Calculated properties

| formula | symmetry | case | theory | remark | surface formation energy [J/m2] |
|---|---|---|---|---|---|
| Ba₄Mn₃Hf(PO₄)₈(401) | C2/m | - | r2SCAN+U | may be polar | 0.89 |
| AlTa3N4 | P63/mmc | (10-10) surface | r²SCAN | - | 2.68 |
| ZrCuGe₂(102) | P4/nmm | - | r²SCAN | - | 1.49 |
| Ta35WN18 | P1 | (101) surface | r²SCAN | - | 2.80 |
| Ir₇Pd₃(0001) | P6̄m2 | - | r²SCAN | - | 1.48 |
| Ba3HfNb4O15 | P4bm | (210) surface | r²SCAN | - | 1.05 |
| Sr₄Mg₃(001) | I4/mmm | - | r²SCAN | - | 0.38 |
| TlBO₂(210) | P4₁ | - | r2SCAN+rVV10 | perhaps lowered by a distortion | 0.39 |